Simulation summary

HSEsol predicts that HfZrTi2O8 in Pmmm (+2% biaxial strain in the (001) plane, other dimensions held) has a theoretical band gap of 3.17 eV.

PBEsol predicts that MnPtPdNi in Pmmm has a magnetic moment of 1.14 μB/atom.

PBEsol gives CaMgS₂ in P4/mmm a volume of 20.1 Å³/atom.

PBEsol predicts that Sn2SSe in R-3m has a lowest optical phonon at the zone centre (negative if imaginary) of 34.43 cm⁻¹.

PBEsol predicts that SrTiNi₂Bi₂ in R3m (+1.6% biaxial strain in the (0001) plane) (remark: doubtful) has a density of states within about 0.2 eV of the Fermi level of 0.206 states/eV per atom.

PBEsol gives a two-dimensional crystal of VSn₃S₈ (+1.5% biaxial strain in its plane) a theoretical band gap of 0.00 eV.

LDA predicts that Ga₇P₆As in R3m has a formation energy of -0.41 eV/atom.

PBEsol+D3(BJ) predicts that CuCd₅O₆ in P31m has a magnetic moment of 0.08 μB/atom.

r2SCAN gives TiMo₃N₄ in P2/m (+1.6% biaxial strain in the (001) plane, other dimensions held) a density of states within about 0.2 eV of the Fermi level of 0.444 states/eV per atom, an energy relative to the unstrained cell of 11.25 meV/atom and a mean in-plane stress, positive in tension of 11.35 GPa.

PBEsol gives MoGa7 in Fm-3m a mean distance to the nearest neighbour of 2.830 Å, a lattice constant a of 8.005 Å and a mean distance from the Ga site to its 12 nearest neighbours of 2.830 Å.

PET-MAD-S 1.6 (machine-learned potential) predicts that LuInGa₂O₆ in R3 (+1.6% biaxial strain in the (0001) plane) has an energy relative to the unstrained cell of 6.755 meV/atom and a mean in-plane stress, positive in tension of 5.863 GPa.

As measured, NbO2 (P42/mnm) has a = 4.84, c = 2.99 Å (rutile type, powder) and a density of 5.9 g/cm³ (rutile type). PBE predicts that rutile NbO₂ has a lattice constant a of 4.962 Å, a lattice constant c of 2.919 Å, a density of 5.773 g/cm³ and a mean distance to the nearest neighbour of 2.030 Å.

PBE predicts that Y3Sc3InN7 in R3m (+3% uniaxial strain along [0001]) has a lattice constant a of 3.329 Å, a lattice constant c of 58.43 Å, a density of 5.457 g/cm³, a mean distance to the nearest neighbour of 2.357 Å, a shortest distance from In to its first shell of neighbours of 2.381 Å and a longest distance from In to its first shell of neighbours of 2.381 Å.

GW (G₀W₀@PBEsol) predicts that tetragonal NaBH₄ in P4₂/nmc (started as P42/nmc) has a theoretical band gap of 9.06 eV.

PET-OMAD-S (machine-learned potential) gives Si3C in Pmn21 a volume of 14.6 Å³/atom.

PBE+U gives Eu₃AlSb₃ in Cmce a magnetic moment of 3.00 μB/atom.